Cd3HgSe3Te [P3m1], neutral Se-on-Te antisite, 32-atom cell, from the pure elements by SOGGA (remark: doubtful: it includes the strain energy of another functional's geometry) → formation energy -0.16 eV
La3IrIn3Sn2 [P31m], neutral Ir antisite on the In site (IrIn), 27-atom cell, chemical potentials of the pure elements by GGA-PBEsol → formation energy 1.09 eV